Simulation summary

pristine tantalum (110) substrate, surface Ta atom (bonded to 10 Ta, and to 3 C of the adsorbate; 0.1 Å below the adsorbate-free surface's top heavy atom) beside reacted hexafluorobutadiene (split into 4 × F (on Ta) and C4F2 (on Ta)), adsorption density 0.81 nm⁻²; r²SCAN+rVV10 (remark: other products may be lower); d_min(Ta–Ta): 2.76 angstrom; longest Ta–Ta bond length: 3.43 angstrom; shortest Ta–C bond length to the adsorbate: 2.21 angstrom; largest Ta(surface)–C(adsorbate) bond distance: 2.34 angstrom